Computed values

## hydroxylated α-Al2O3(1-102) (4.1 terminal OH/nm², 4.1 bridging OH/nm²), Cl atom (bonded to Al of the surface; accepting an H bond from O) of reacted HCl (split into Cl (on Al) and H (on O)), surface coverage 0.82 nm⁻²
r2SCAN+rVV10 results
remark: other products may be lower
Cl–Al bond length to the surface: 2.25 Å
H···A contact length of the accepted hydrogen bond (D = O): 2.08 Å
perpendicular height above the outermost heavy atom of the adsorbate-free substrate: 0.5 Å